First-principles data

We ran r2SCAN on a neutral In vacancy (site 1 of 2) in Cu4In3AlO8 [C2/m] (32-atom cell) and found that its mean outward shift of the defect site's first shell of neighbours is 0.177 Å and its largest shift of a host atom is 0.385 Å.
We ran r2SCAN+D3(BJ) on antimony on the copper site in delafossite CuO2Y [R-3m] (substituted fraction x = 1/7) and found that its net spin moment of the cell is 2 μB.
We ran PBEsol on Pb substituting for As (5-fold site) in La2Pd4As3Te [C222] (1 in 9) and found that its density of states within about 0.4 eV of the Fermi level is 0.450 states/eV per atom.
When Br substituting for Te (site 3 of 3) in Mo4S2Se3Te3 [P1] (1 in 6) is calculated with rVV10 (remark: doubtful: it relaxed to a cell whose proportions differ from the given one's by over 8%), the substitution energy is 0.2 eV.
We ran r2SCAN on a neutral N vacancy (site 2 of 2) in Sr3MnN3 [Cmcm] (28-atom cell) and found that its mean outward shift of the defect site's first shell of neighbours is 0.127 Å and its largest shift of a host atom is 0.163 Å.
We ran PBEsol on the Dy-Hg compound DyHg [Pm-3m] and found that its lattice constant a is 3.688 Å, its density is 12.02 g/cm³, its mean distance to the nearest neighbour is 3.194 Å and its shortest distance between two atoms is 3.194 Å. Measurements on DyHg (Pm-3m) find a = 3.676 Å (CsCl type, 298 K).
When BBaBiO4 [C2/m] is calculated with MACE-MPA-0 (machine-learned potential), the energy of formation is -2.4 eV per atom.
When chlorine on the sulfur site in CrS2 (chromium sulfide) [Pa-3] (12.5% Cl doping) is calculated with r2SCAN, the lattice constant a is 5.821 Å, the mean distance from the doped site to its 4 nearest neighbours is 2.565 Å and the change in volume per atom is 2.893 %.
We ran LDA on chromium on the gold site in L12 Au3Cu (4.17% Cr doping) and found that its density of states within about 0.4 eV of the Fermi level is 0.306 states/eV per atom, its spin polarisation near the Fermi level is -0.05 %, its net spin moment of the cell is 3.896 μB and its largest spin moment on one atom is 3.423 μB.
We ran PET-OMat-S (machine-learned potential) on Ga2SiSe [I-42d] and found that its energy of formation is -0.2 eV per atom.
We ran r2SCAN on a neutral vacancy on the oxygen sublattice (next to 1 Fe) in LiSr4Fe3O12 (lithium strontium iron oxide) [Im-3m] (supercell size: 40 atoms) (remark: doubtful) and found that its net spin moment of the cell is 20.34 μB.
We ran MS-PBEl on a neutral vacancy on the magnesium sublattice in MgRh3B (magnesium rhodium boride) [Amm2] (30 atoms per supercell, pure elements as reference) (remark: doubtful: it includes the strain energy of another functional's geometry) and found that its defect formation energy is 2.4 eV.
When the Ta-W-Mo compound Ta5W5Mo2 [C2/m] is calculated with HSE03, the density of states within about 0.4 eV of the Fermi level is 0.522 states/eV per atom.
When the Mg-La-Al compound MgLa3Al2 [P4/mmm] is calculated with r2SCAN, the energy of formation is -0.3 eV per atom.
When iron on the vanadium site in spinel Mg2O4V (substituted fraction x = 1/4) is calculated with r2SCAN, the substitution energy is 2.3 eV.
We ran r2SCAN+SOC on Hf substituting for Sc (site 2 of 5) in Mg3Sc12Zr [P4/mmm] (1 in 24) (remark: doubtful: it includes the strain energy of another functional's geometry) and found that its substitution energy is 0.0 eV.
We ran HSE06 on phosphorus on the arsenic site (next to 6 Os and 3 Zr) in ZrOsAs (zirconium osmium arsenide) [P31m] (substituted fraction x = 1/9) and found that its substitution energy is -0.9 eV.
We ran r2SCAN on the Nb-Pt-Rh compound Nb2PtRh5 [Fmm2] (closely spaced impurity pair) and found that its interaction energy of the pair (negative for attraction) is 0.101 eV.
We ran vdW-DF2 on Al substituting for Sn in Ba3LaSn2O9 [P-3m1] (1 in 4) and found that its density of states within about 0.4 eV of the Fermi level is 0.743 states/eV per atom.
When V substituting for Cd in CdO [Fm-3m] (1 in 16) is calculated with r2SCAN+rVV10 (remark: doubtful: the run may have ended in a false, metastable or unconverged electronic or spin state), the density of states within about 0.4 eV of the Fermi level is 0.153 states/eV per atom, the spin polarisation near the Fermi level is 82.87 %, the net spin moment of the cell is 2.296 μB and the largest spin moment on one atom is 1.936 μB.
We ran BLYP on the (110) surface plane of Ta-Ru compound Ta5Ru [P4/mmm] (11.3 Å thick layer) and found that its density of states within about 0.2 eV of the Fermi level is 1.001 states/eV per atom.
When palladium on the iron site in Fe-Ir compound FeIr3 [P4/mmm] (substituted fraction x = 1/8) is calculated with PBEsol, the density of states within about 0.4 eV of the Fermi level is 1.091 states/eV per atom, the spin polarisation near the Fermi level is 2.10 % and the largest spin moment on one atom is 2.379 μB.
When the Hf-Ti-In compound HfTi5In6 [Immm] is calculated with r2SCAN, the lattice constant a is 4.239 Å, the lattice constant b is 8.601 Å and the lattice constant c is 12.74 Å.
We ran LDA on Cl substituting for F (2-fold site) in CaAg5F8 [I-4] (1 in 16) and found that its density of states within about 0.4 eV of the Fermi level is 0.369 states/eV per atom.